| compound | case | method | remark | ⁷¹Ga quadrupole coupling C_Q (eQV_zz/h) [MHz] |
|---|---|---|---|---|
| amorphous In-Ga-Zn oxide (In:Ga:Zn = 1:2:1) | Ga atom (bonded to 4 O at 1.80 to 1.88 Å), defect-free, quenched sample 8 | LAK on r²SCAN geometries | such values missed their lab check; a learned potential made the glass; the sign means little, as η is near 1 | -19.5 |
| amorphous ternary oxide containing indium and gallium in a mole ratio of 1 to 5 | Ga atom (bonded to 4 O; 2.66 Å from the defect) at an O vacancy holding two H (charge +2; as one H on metal and a hydroxyl; the missing O was bonded to 3 Ga; nearest metals Ga at 1.9 Å, Ga at 1.9 Å, Ga at 3.1 Å, Ga at 3.8 Å and Ga at 3.9 Å) | LAK on r²SCAN geometries | such values missed their lab check; a learned potential made the glass | 16.3 |
| Ga2O3 in the amorphous phase | Ga atom (bonded to 4 O at 1.80 to 1.85 Å) (the higher in coupling of 2 such), defect-free quenched configuration #6 | LAK on r²SCAN geometries | such values missed their lab check; a learned potential made the glass | 13.0 |
| a-InGaZnO (In:Ga:Zn = 1:3:2) | Ga atom (bonded to 4 O; 3.10 Å from the defect) at interstitial H (charge -1; as H on metal; nearest metals Ga at 1.8 Å, In at 1.9 Å, Ga at 3.1 Å, Ga at 3.3 Å and Ga at 3.3 Å) | LAK on r²SCAN geometries | such values missed their lab check; a learned potential made the glass; usually not the lowest form at this charge; includes a lasting rearrangement of the glass | -23.2 |